Computed values

According to PBEsol, Pb$_5$SnTe$_6$ (C2/m) (+0.75% biaxial strain parallel to (100)) has a lowest zone-centre optic mode frequency (negative when imaginary) of 33.60 cm^-1.
At the PBEsol level, Hf$_2$Rh$_6$C (Fm-3m) shows a Poisson's ratio ν$_H$ in the Hill approximation of 0.301, a longitudinal sound speed in the polycrystalline material of 5.607 km/s, a speed of sound (shear waves, polycrystal) of 2.989 km/s and an elastic-constant Debye temperature T$_D$ of 414.0 K.
According to optPBE-vdW, Ta$_3$Cr (P4/mmm) (remark: without LO-TO splitting) has a highest-frequency Γ mode without LO–TO splitting of 247 cm^-1.
At the rVV10 level, HfSe$_2$I$_2$ (C2/m) (remark: without LO-TO splitting) shows a highest-frequency Γ mode without LO–TO splitting of 288 cm^-1.
According to SevenNet-l3i5+D3(BJ) (machine-learned potential), LaYCu$_2$O$_4$ (P-3m1) has a cell volume per atom of 16.7 Å3/atom.
At the PBEsol level, KNaTa$_2$O$_6$ (Fm-3m) (-3% biaxial strain parallel to (001)) shows a lowest zone-centre optic mode frequency (negative when imaginary) of -178.2 cm^-1.
According to vdW-DF2, SnSe2 (I-42d) (-4.5% uniaxial strain along [110], other dimensions held) (remark: doubtful: it relaxed to a cell whose proportions differ from the given one's by over 8%; without LO-TO splitting) has a highest-frequency Γ mode without LO–TO splitting of 211 cm^-1.
At the vdW-DF3-opt1 level, NiIn$_2$ (Fm-3m) (-1% biaxial strain parallel to (001)) shows a cell volume per atom of 19.0 Å3/atom.
At the WC level, CsAuZrF$_6$ (C2) (remark: doubtful: it includes the strain energy of another functional's geometry) shows an enthalpy of formation of -2.74 eV/atom.
According to HSE06, CsRbHfBr$_6$ (I-4) has a calculated band-gap energy of 4.37 eV.
At the PBEsol level, Lu$_2$C$_3$N$_6$ (C2/m) shows a static dielectric constant of 11.2.
According to r2SCAN, ordered Zn$_{0.5}$Hg$_{0.5}$Se (P3m1) (at the lattice parameters of CdHgSe$_2$) (remark: without LO-TO splitting) has a highest-frequency Γ mode without LO–TO splitting of 192 cm^-1.